Relaxed structures from a DFT study of Ti on Ge's site at the 90° Shockley partial in Ge (Fd-3m)

They can include metastable forms and reference structures, such as a clean host or a free molecule. Learned potentials proposed many of the starting structures, and made any amorphous part.

The defect in the dipole's cell (Ge575Ti, charge -1, net moment 1 μB), relaxed in r2SCAN:
576
Lattice="19.6666 -19.7399 -0.006 21.9507 19.7399 -0.0039 0 0 16.0607" pbc="T T T"
Ge 17.168 -13.576 0.033
Ge 24.102 -13.56 0.038
Ge 19.482 -12.749 0.029
Ge 26.37 -12.69 0.031
Ge 12.452 -10.289 0.028
Ge 7.8 -6.946 0.049
Ge 10.132 -6.041 0.045
Ge 32.067 3.512 0.046
Ge 32.064 6.04 0.048
Ge 34.397 6.945 0.036
Ge 27.416 9.454 -0.001
Ge 29.754 10.29 0.028
Ge 15.829 12.7 0.019
Ge 22.709 12.743 0.028
Ge 18.095 13.57 0.023
Ge 25.021 13.565 0.04
Ge 21.93 -16.858 0.087
Ge 17.25 -16.042 0.065
Ge 10.121 -3.518 0.068
Ge 5.272 -2.87 0.105
Ge 33.152 -2.909 0.069
Ge 39.529 -0.42 0.121
Ge 37.107 0.371 0.089
Ge 36.885 2.854 0.056
Ge 9.039 3.028 0.115
Ge 4.533 3.727 0.094
Ge 17.988 16.024 0.061
Ge 24.916 16.027 0.078
Ge 20.258 16.867 0.071
Ge 2.574 0.42 0.18
Ge 4.932 -0.41 0.257
Ge 9.489 0.65 0.545
Ge 32.438 -0.568 0.691
Ge 11.866 0.666 1.493
Ge 30.182 -0.704 1.672
Ge 16.453 -0.417 1.773
Ge 18.816 0.408 1.841
Ge 25.717 0.427 1.842
Ge 29.777 -10.224 1.944
Ge 32.09 -7.09 1.945
Ge 27.508 -6.214 1.935
Ge 27.55 -3.787 1.91
Ge 20.778 -3.705 1.915
Ge 13.733 -3.63 1.9
Ge 29.847 -3.094 1.901
Ge 16.137 -2.866 1.899
Ge 23.109 -2.863 1.912
Ge 23.375 -0.407 1.872
Ge 19.104 2.859 1.898
Ge 26.063 2.874 1.927
Ge 12.307 3.048 1.866
Ge 21.437 3.702 1.914
Ge 28.461 3.652 1.937
Ge 14.621 3.752 1.883
Ge 14.679 6.192 1.923
Ge 21.547 6.164 1.949
Ge 16.98 6.993 1.945
Ge 10.12 7.102 1.941
Ge 12.435 10.236 1.95
Ge 20.651 -13.572 2.042
Ge 15.987 -12.752 2.037
Ge 22.945 -12.743 2.038
Ge 15.969 -10.278 2.005
Ge 22.908 -10.289 1.997
Ge 18.298 -9.459 1.994
Ge 11.288 -9.423 2.038
Ge 25.197 -9.45 1.988
Ge 18.335 -6.993 1.956
Ge 25.213 -7.01 1.954
Ge 11.304 -6.913 2.041
Ge 20.665 -6.167 1.951
Ge 34.351 -6.218 2.017
Ge 13.664 -6.116 1.958
Ge 34.287 -3.775 2.048
Ge 28.538 6.132 1.981
Ge 7.85 6.256 2.049
Ge 30.899 6.925 2.04
Ge 23.877 6.992 1.961
Ge 16.999 9.439 1.979
Ge 30.917 9.434 2.04
Ge 23.91 9.458 1.995
Ge 19.29 10.283 1.99
Ge 26.239 10.279 2.01
Ge 19.248 12.74 2.023
Ge 26.214 12.752 2.041
Ge 21.541 13.571 2.037
Ge 18.456 -16.857 2.078
Ge 20.752 -16.029 2.082
Ge 13.662 -13.594 2.05
Ge 6.588 -6.145 2.061
Ge 6.508 -3.67 2.097
Ge 36.518 -2.878 2.08
Ge 8.828 -2.768 2.113
Ge 40.681 0.416 2.126
Ge 33.364 2.776 2.106
Ge 5.686 2.896 2.111
Ge 35.686 3.669 2.071
Ge 7.908 3.825 2.11
Ge 21.429 16.029 2.072
Ge 23.721 16.857 2.088
Ge 1.434 -0.421 2.163
Ge 36.116 -0.429 2.211
Ge 6.052 0.445 2.283
Ge 8.431 -0.326 2.479
Ge 33.734 0.334 2.507
Ge 12.934 -0.312 3.579
Ge 29.218 0.316 3.71
Ge 26.841 -0.423 3.821
Ge 15.335 0.422 3.758
Ge 28.63 -7.031 3.944
Ge 30.946 -6.328 3.944
Ge 30.94 -3.928 3.919
Ge 17.285 -3.701 3.915
Ge 24.212 -3.695 3.928
Ge 19.645 -2.878 3.92
Ge 26.526 -2.875 3.911
Ge 12.563 -2.761 3.899
Ge 19.923 -0.422 3.866
Ge 22.27 0.425 3.884
Ge 29.635 2.771 3.929
Ge 15.672 2.869 3.884
Ge 22.563 2.879 3.926
Ge 17.993 3.688 3.909
Ge 24.92 3.709 3.937
Ge 11.257 3.932 3.899
Ge 18.096 6.146 3.945
Ge 11.262 6.333 3.937
Ge 13.578 7.033 3.937
Ge 19.492 -12.741 4.045
Ge 26.369 -12.693 4.046
Ge 12.454 -10.285 4.044
Ge 19.461 -10.279 4.007
Ge 26.338 -10.26 4
Ge 14.793 -9.451 4.009
Ge 21.771 -9.452 4
Ge 28.628 -9.448 3.956
Ge 14.826 -6.966 3.97
Ge 21.803 -6.991 3.965
Ge 17.18 -6.168 3.959
Ge 24.112 -6.154 3.958
Ge 25.027 6.174 3.972
Ge 20.406 6.988 3.959
Ge 27.379 6.981 3.989
Ge 20.437 9.449 3.991
Ge 13.581 9.451 3.957
Ge 27.412 9.462 4.019
Ge 15.868 10.27 3.986
Ge 22.747 10.279 4.005
Ge 29.752 10.296 4.046
Ge 15.833 12.708 4.021
Ge 22.713 12.742 4.037
Ge 18.103 13.568 4.038
Ge 21.929 -16.858 4.095
Ge 17.281 -16.024 4.085
Ge 17.18 -13.562 4.05
Ge 24.101 -13.562 4.051
Ge 7.799 -6.941 4.066
Ge 10.132 -6.039 4.061
Ge 10.121 -3.517 4.083
Ge 33.16 -3.008 4.087
Ge 5.275 -2.867 4.113
Ge 36.923 2.879 4.09
Ge 9.038 3.028 4.13
Ge 32.081 3.528 4.08
Ge 4.533 3.725 4.106
Ge 32.069 6.051 4.06
Ge 34.405 6.949 4.052
Ge 25.023 13.566 4.051
Ge 18.002 16.021 4.08
Ge 24.92 16.028 4.087
Ge 20.272 16.864 4.091
Ge 39.611 -0.414 4.163
Ge 2.577 0.421 4.172
Ge 37.249 0.416 4.195
Ge 4.933 -0.408 4.256
Ge 32.706 -0.639 4.577
Ge 9.486 0.65 4.56
Ge 11.861 0.666 5.508
Ge 30.351 -0.653 5.604
Ge 16.454 -0.416 5.795
Ge 27.532 -6.187 5.949
Ge 20.777 -3.702 5.934
Ge 27.591 -3.748 5.922
Ge 13.733 -3.629 5.916
Ge 29.904 -3.041 5.909
Ge 16.138 -2.865 5.917
Ge 23.109 -2.861 5.932
Ge 23.4 -0.408 5.885
Ge 18.816 0.409 5.871
Ge 25.756 0.42 5.853
Ge 19.102 2.862 5.919
Ge 26.076 2.871 5.937
Ge 12.306 3.047 5.882
Ge 28.48 3.64 5.946
Ge 21.435 3.704 5.937
Ge 14.619 3.752 5.899
Ge 14.678 6.192 5.941
Ge 15.972 -10.273 6.021
Ge 22.918 -10.277 6.012
Ge 29.776 -10.229 5.96
Ge 18.301 -9.456 6.011
Ge 25.209 -9.435 6.004
Ge 32.09 -7.096 5.957
Ge 18.336 -6.99 5.973
Ge 25.231 -6.99 5.969
Ge 34.363 -6.252 6.034
Ge 20.666 -6.165 5.968
Ge 13.665 -6.114 5.974
Ge 28.544 6.125 5.989
Ge 21.544 6.166 5.967
Ge 16.982 6.988 5.953
Ge 23.873 6.995 5.983
Ge 10.119 7.098 5.957
Ge 17.005 9.431 5.982
Ge 23.907 9.461 6.013
Ge 12.434 10.231 5.964
Ge 19.295 10.277 6.002
Ge 26.235 10.283 6.029
Ge 19.26 12.732 6.034
Ge 21.552 13.565 6.049
Ge 18.483 -16.846 6.097
Ge 20.772 -16.018 6.098
Ge 13.669 -13.585 6.069
Ge 20.663 -13.561 6.058
Ge 15.995 -12.746 6.055
Ge 22.956 -12.732 6.053
Ge 11.289 -9.42 6.053
Ge 11.305 -6.91 6.057
Ge 6.583 -6.138 6.075
Ge 34.303 -3.82 6.07
Ge 6.504 -3.664 6.112
Ge 36.526 -2.889 6.092
Ge 8.825 -2.766 6.128
Ge 40.77 0.432 6.142
Ge 33.384 2.778 6.12
Ge 5.681 2.894 6.127
Ge 35.704 3.68 6.093
Ge 7.904 3.822 6.125
Ge 7.848 6.253 6.065
Ge 30.903 6.927 6.055
Ge 30.918 9.437 6.054
Ge 26.21 12.756 6.059
Ge 21.448 16.022 6.084
Ge 23.736 16.855 6.102
Ge 1.489 -0.419 6.178
Ge 36.175 -0.433 6.244
Ge 6.038 0.442 6.298
Ge 8.422 -0.324 6.493
Ge 33.796 0.337 6.47
Ge 12.928 -0.312 7.593
Ge 29.32 0.321 7.703
Ge 26.914 -0.413 7.826
Ge 15.326 0.423 7.772
Ge 30.961 -3.923 7.932
Ge 17.289 -3.698 7.932
Ge 24.232 -3.685 7.94
Ge 19.651 -2.875 7.939
Ge 26.551 -2.859 7.924
Ge 12.559 -2.761 7.914
Ge 19.949 -0.421 7.887
Ge 22.311 0.421 7.91
Ge 29.659 2.78 7.945
Ge 15.669 2.869 7.899
Ge 22.575 2.878 7.942
Ge 17.988 3.695 7.927
Ge 11.255 3.931 7.915
Ge 19.468 -10.272 8.023
Ge 26.341 -10.256 8.016
Ge 14.798 -9.446 8.025
Ge 21.779 -9.445 8.016
Ge 28.631 -9.444 7.971
Ge 14.829 -6.962 7.986
Ge 21.813 -6.984 7.98
Ge 28.636 -7.025 7.96
Ge 30.951 -6.323 7.956
Ge 17.183 -6.164 7.976
Ge 24.124 -6.144 7.973
Ge 24.935 3.7 7.954
Ge 18.091 6.154 7.963
Ge 25.032 6.168 7.986
Ge 11.26 6.332 7.953
Ge 13.575 7.036 7.955
Ge 20.403 6.99 7.977
Ge 27.385 6.97 8.002
Ge 20.435 9.449 8.009
Ge 13.578 9.456 7.976
Ge 27.413 9.457 8.032
Ge 15.879 10.24 7.994
Ge 22.745 10.281 8.024
Ge 15.857 12.665 8.023
Ge 18.117 13.554 8.046
Ge 21.931 -16.856 8.118
Ge 17.298 -16.014 8.101
Ge 17.191 -13.554 8.067
Ge 24.103 -13.56 8.069
Ge 19.502 -12.734 8.061
Ge 26.37 -12.69 8.062
Ge 12.458 -10.278 8.059
Ge 7.795 -6.935 8.077
Ge 10.13 -6.037 8.075
Ge 10.118 -3.515 8.098
Ge 33.193 -3.04 8.098
Ge 5.274 -2.868 8.135
Ge 36.947 2.884 8.107
Ge 9.035 3.028 8.146
Ge 32.1 3.536 8.094
Ge 4.534 3.727 8.125
Ge 32.079 6.06 8.072
Ge 34.414 6.958 8.071
Ge 29.748 10.305 8.054
Ge 22.711 12.743 8.058
Ge 25.022 13.568 8.071
Ge 18.025 16.006 8.082
Ge 24.919 16.029 8.109
Ge 20.291 16.858 8.096
Ge 39.691 -0.415 8.152
Ge 2.579 0.422 8.209
Ge 37.371 0.432 8.17
Ge 4.934 -0.408 8.286
Ge 32.749 -0.663 8.51
Ge 9.48 0.649 8.576
Ge 11.857 0.664 9.524
Ge 30.439 -0.627 9.64
Ge 16.45 -0.416 9.804
Ge 20.794 -3.697 9.949
Ge 27.613 -3.731 9.937
Ge 13.731 -3.628 9.931
Ge 29.926 -3.009 9.914
Ge 16.135 -2.864 9.93
Ge 23.465 -0.406 9.91
Ge 18.811 0.412 9.875
Ge 25.857 0.409 9.895
Ge 19.103 2.864 9.931
Ge 12.304 3.045 9.897
Ge 21.437 3.705 9.948
Ge 14.618 3.751 9.914
Ge 15.978 -10.267 10.037
Ge 22.922 -10.274 10.029
Ge 29.776 -10.223 9.976
Ge 18.307 -9.45 10.026
Ge 25.213 -9.429 10.019
Ge 32.089 -7.076 9.98
Ge 18.344 -6.985 9.988
Ge 25.241 -6.982 9.985
Ge 34.388 -6.305 10.028
Ge 20.676 -6.159 9.984
Ge 27.542 -6.173 9.964
Ge 13.664 -6.112 9.988
Ge 34.357 -3.895 10.041
Ge 23.133 -2.855 9.95
Ge 26.097 2.867 9.954
Ge 28.498 3.628 9.971
Ge 28.551 6.118 10.004
Ge 14.677 6.191 9.956
Ge 21.545 6.167 9.981
Ge 16.979 6.993 9.977
Ge 23.876 6.993 9.995
Ge 10.119 7.102 9.973
Ge 17 9.438 10.012
Ge 23.908 9.459 10.028
Ge 12.43 10.245 9.984
Ge 19.293 10.276 10.02
Ge 26.238 10.279 10.043
Ge 18.472 -16.852 10.124
Ge 20.764 -16.021 10.12
Ge 13.682 -13.578 10.084
Ge 20.662 -13.563 10.077
Ge 16.004 -12.739 10.07
Ge 22.955 -12.731 10.07
Ge 11.29 -9.415 10.066
Ge 11.304 -6.907 10.07
Ge 6.585 -6.143 10.094
Ge 6.504 -3.668 10.131
Ge 36.556 -2.907 10.086
Ge 8.824 -2.768 10.146
Ge 33.409 2.792 10.125
Ge 5.684 2.896 10.145
Ge 35.721 3.687 10.111
Ge 7.906 3.825 10.142
Ge 7.849 6.257 10.082
Ge 30.899 6.951 10.054
Ge 30.915 9.452 10.058
Ge 19.255 12.729 10.055
Ge 26.211 12.753 10.075
Ge 21.546 13.567 10.07
Ge 21.439 16.025 10.109
Ge 23.728 16.857 10.124
Ge 1.467 -0.419 10.213
Ge 36.329 -0.435 10.184
Ge 40.737 0.423 10.193
Ge 6.043 0.444 10.32
Ge 34.011 0.365 10.26
Ge 8.424 -0.326 10.513
Ge 12.929 -0.312 11.608
Ge 15.328 0.423 11.786
Ge 17.289 -3.698 11.943
Ge 19.649 -2.874 11.947
Ge 12.56 -2.762 11.93
Ge 19.938 -0.42 11.885
Ge 27.042 -0.419 11.881
Ge 29.533 0.276 11.865
Ge 22.295 0.423 11.896
Ge 15.67 2.869 11.913
Ge 17.99 3.693 11.94
Ge 11.256 3.931 11.93
Ge 19.466 -10.276 12.039
Ge 26.346 -10.247 12.031
Ge 14.798 -9.444 12.039
Ge 21.778 -9.445 12.031
Ge 28.636 -9.429 11.986
Ge 14.83 -6.961 12
Ge 21.819 -6.983 11.996
Ge 28.646 -7.005 11.977
Ge 30.955 -6.27 11.978
Ge 17.183 -6.164 11.988
Ge 24.132 -6.14 11.99
Ge 30.952 -3.851 11.968
Ge 24.253 -3.681 11.959
Ge 33.24 -3.098 12.025
Ge 26.581 -2.85 11.951
Ge 29.692 2.767 11.965
Ge 22.575 2.878 11.951
Ge 24.937 3.7 11.962
Ge 18.093 6.152 11.98
Ge 25.034 6.168 11.998
Ge 11.261 6.332 11.968
Ge 13.576 7.034 11.968
Ge 20.404 6.991 11.992
Ge 27.389 6.967 12.015
Ge 13.578 9.454 11.988
Ge 20.434 9.451 12.027
Ge 27.415 9.453 12.046
Ge 15.87 10.261 12.027
Ge 22.745 10.28 12.039
Ge 21.932 -16.856 12.136
Ge 17.269 -16.031 12.124
Ge 17.18 -13.566 12.086
Ge 24.105 -13.556 12.085
Ge 19.492 -12.74 12.078
Ge 26.372 -12.684 12.077
Ge 12.46 -10.274 12.071
Ge 7.798 -6.943 12.096
Ge 10.131 -6.04 12.092
Ge 10.119 -3.517 12.114
Ge 36.914 2.854 12.142
Ge 32.089 3.594 12.083
Ge 4.535 3.729 12.142
Ge 32.077 6.093 12.054
Ge 34.413 6.967 12.079
Ge 29.753 10.293 12.075
Ge 15.835 12.694 12.073
Ge 22.71 12.742 12.074
Ge 18.106 13.552 12.067
Ge 25.021 13.566 12.087
Ge 18.006 15.998 12.109
Ge 24.916 16.028 12.126
Ge 20.27 16.86 12.122
Ge 5.272 -2.869 12.152
Ge 39.612 -0.418 12.204
Ge 2.575 0.421 12.231
Ge 9.037 3.027 12.161
Ge 33.266 -0.705 12.289
Ge 4.931 -0.409 12.304
Ge 37.249 0.382 12.279
Ge 9.484 0.649 12.592
Ge 11.861 0.665 13.54
Ge 16.453 -0.416 13.817
Ge 13.733 -3.63 13.945
Ge 16.137 -2.865 13.944
Ge 30.666 -0.532 13.944
Ge 23.418 -0.408 13.893
Ge 18.815 0.41 13.886
Ge 25.785 0.409 13.851
Ge 19.104 2.862 13.944
Ge 12.306 3.047 13.912
Ge 14.62 3.752 13.929
Ge 22.924 -10.271 14.043
Ge 29.773 -10.227 13.989
Ge 18.297 -9.459 14.04
Ge 25.217 -9.421 14.035
Ge 32.077 -7.089 13.987
Ge 18.337 -6.992 14.001
Ge 25.253 -6.971 14.002
Ge 20.667 -6.165 13.995
Ge 13.665 -6.115 14.003
Ge 27.557 -6.148 13.985
Ge 20.783 -3.703 13.957
Ge 27.659 -3.699 13.964
Ge 23.117 -2.86 13.953
Ge 29.974 -2.918 13.985
Ge 26.091 2.862 13.961
Ge 28.497 3.622 13.977
Ge 21.438 3.704 13.959
Ge 28.552 6.111 14.017
Ge 14.678 6.192 13.97
Ge 21.546 6.166 13.995
Ge 16.979 6.994 13.992
Ge 23.877 6.993 14.008
Ge 10.118 7.099 13.987
Ge 16.999 9.438 14.029
Ge 23.909 9.459 14.043
Ge 12.427 10.237 13.992
Ge 19.291 10.281 14.039
Ge 18.468 -16.856 14.135
Ge 20.761 -16.022 14.133
Ge 13.653 -13.601 14.095
Ge 20.66 -13.564 14.091
Ge 15.979 -12.755 14.083
Ge 22.954 -12.729 14.085
Ge 15.967 -10.279 14.05
Ge 11.289 -9.423 14.083
Ge 11.305 -6.913 14.086
Ge 34.343 -6.243 14.079
Ge 6.586 -6.144 14.109
Ge 34.292 -3.808 14.114
Ge 6.505 -3.669 14.146
Ge 36.522 -2.892 14.102
Ge 35.864 -0.506 14.145
Ge 33.294 2.748 14.073
Ge 35.63 3.659 14.115
Ge 7.848 6.254 14.096
Ge 30.909 6.917 14.079
Ge 30.92 9.428 14.082
Ge 26.238 10.278 14.056
Ge 19.25 12.736 14.076
Ge 26.212 12.752 14.089
Ge 21.543 13.568 14.086
Ge 21.431 16.024 14.124
Ge 23.722 16.855 14.14
Ge 8.825 -2.768 14.161
Ge 1.456 -0.422 14.231
Ge 40.719 0.418 14.208
Ge 5.684 2.894 14.16
Ge 7.906 3.823 14.157
Ge 6.044 0.442 14.335
Ge 8.426 -0.326 14.528
Ti 33.249 0.224 14.514
Ge 12.933 -0.313 15.622
Ge 29.171 0.311 15.773
Ge 15.332 0.422 15.8
Ge 12.562 -2.762 15.944
Ge 19.936 -0.424 15.899
Ge 26.812 -0.417 15.886
Ge 22.291 0.422 15.908
Ge 15.672 2.868 15.928
Ge 11.258 3.932 15.945
Ge 26.341 -10.255 16.046
Ge 21.769 -9.454 16.045
Ge 28.631 -9.441 16
Ge 14.826 -6.968 16.015
Ge 21.804 -6.993 16.007
Ge 28.637 -7.021 15.992
Ge 30.952 -6.316 15.994
Ge 17.18 -6.168 16.003
Ge 24.114 -6.153 16.002
Ge 30.965 -3.914 15.978
Ge 17.287 -3.701 15.958
Ge 24.22 -3.695 15.966
Ge 19.649 -2.878 15.961
Ge 26.534 -2.869 15.955
Ge 29.619 2.757 16.008
Ge 22.572 2.877 15.964
Ge 17.991 3.691 15.955
Ge 24.933 3.7 15.97
Ge 18.094 6.151 15.994
Ge 25.035 6.167 16.011
Ge 11.261 6.334 15.982
Ge 13.576 7.036 15.982
Ge 20.405 6.99 16.006
Ge 27.388 6.969 16.026
Ge 13.576 9.456 16
Ge 20.435 9.45 16.041
Ge 15.867 10.266 16.04
Ge 19.457 -10.285 16.052
Ge 14.791 -9.453 16.054
Ge 22.746 10.28 16.054
